First-principles data

Calculations on an In atom (neighbours O at 2.11, 2.14, 2.16, 2.23, 2.24 and 2.42 Å; nearest metal In at 3.13 Å; 4.88 Å from the defect) at an O vacancy (charge +1; the missing O was bonded to 2 In and 1 Ga; nearest metals In at 2.0 Å, Ga at 2.0 Å, In at 2.1 Å, Ga at 3.3 Å and Zn at 3.5 Å) in amorphous InGaZnO4 (cooled at 3 K/ps) with HSE06 on r²SCAN geometries (remark: a learned potential made the glass; it may ionize in a larger cell; this form is never the stable one in HSE06) yield a local s spin magnetization inside the PAW sphere of 0.002 electrons, a p-projected spin density integrated over the atomic PAW sphere of 0.000 electrons and a net spin of d character in the atom's projector augmented-wave sphere of 0.000 electrons.